According to DFT-HSE06, PbTiF6 (space group F-43m) has a calculated band gap E<sub>g</sub> of 6.42 eV.
According to DFT-HSE06, Mg3O2(OH)2 (space group P-3m1) has a calculated band gap E<sub>g</sub> of 6.00 eV.
According to DFT-HSE06, trigonal Cu<sub>3</sub>InCl<sub>6</sub> (space group P31m) has a calculated band gap E<sub>g</sub> of 2.01 eV.
At the DFT-HSE06 level, rhombohedral Na<sub>2</sub>Ca<sub>2</sub>NCl<sub>3</sub> (space group R-3m) shows a calculated band gap E<sub>g</sub> of 3.28 eV.
At the an optimally tuned hybrid with spin-orbit coupling level, tetragonal TlBH<sub>4</sub> (space group P4/nmm) shows a calculated band gap E<sub>g</sub> of 4.01 eV.
According to DFT-r2SCAN, orthorhombic Lu<sub>2</sub>CuSi<sub>3</sub> (space group Imm2) has a calculated band gap E<sub>g</sub> of 0.00 eV.
According to HSE06+D3, orthorhombic SrSeS (space group Ima2) has a calculated band gap E<sub>g</sub> of 1.88 eV.
At the DFT-HSE06 level, orthorhombic Li<sub>2</sub>TiS<sub>3</sub> (space group Fddd) shows a calculated band gap E<sub>g</sub> of 1.59 eV.
According to DFT-HSE06, monoclinic RbAs<sub>2</sub>F<sub>7</sub> (space group C2) has a calculated band gap E<sub>g</sub> of 6.37 eV.
At the DFT-HSE06 level, orthorhombic TiNbO<sub>4</sub>(OH) (space group Pnma) shows a calculated band gap E<sub>g</sub> of 4.63 eV.
At the DFT-HSE06 level, orthorhombic RbKLa<sub>2</sub>Ti<sub>4</sub>O<sub>12</sub> (space group Amm2) shows a calculated band gap E<sub>g</sub> of 3.52 eV.
At the DFT-HSE06 level, rhombohedral BaMg(CO<sub>3</sub>)<sub>2</sub> (space group R-3) shows a calculated band gap E<sub>g</sub> of 6.25 eV.